Measurements on MgSnO3 (phase not stated) find an optical gap of 3.38 eV (film, direct allowed, spray-deposited from 1:1 Mg:Sn solution, annealed at 500 C, Tauc plot). According to B3LYP, MgSnO3 in Amm2 has a calculated band gap of 3.4 eV.
According to hybrid DFT (HSE06), Ti2CN in Pnnm has a calculated band gap of 0.0 eV.
According to DFT (r2SCAN), Mo3Nb in Cmcm has a calculated band gap of 0.0 eV.
At the LDA (VWN) level, Cd3ZnS3Te in P3m1 shows a calculated band gap of 0.0 eV.
According to r2SCAN+D4, Bi3AlS6 in R3m has a calculated band gap of 1.3 eV.
According to hybrid DFT (HSE06), LiO8 in C2 (-2.4% biaxial strain in the (001) plane, other dimensions held) has a calculated band gap of 0.0 eV.
At the hybrid DFT (HSE06) level, In2B5N6P in R3m (on the lattice of Ga2B5N6P) shows a calculated band gap of 0.0 eV.
According to HISS, ZnGeIn4O8 in R3m has a calculated band gap of 1.1 eV.
According to hybrid DFT (HSE06), Zr5In in P-62m has a calculated band gap of 0.0 eV.
According to DFT (PBEsol), Mn2IrSn in F-43m (remark: not the ground state) has a calculated band gap of 0.0 eV.
In experiments on unstrained NiP2 (C2/c), the optical gap is 0.73 eV (298 K). At the mBEEF level, NiP2 in Pnnm (on the lattice of NiAs2) shows a calculated band gap of 0.0 eV.
At the hybrid DFT (HSE06) level, Ca2PdZn2 in C2/m shows a calculated band gap of 0.0 eV.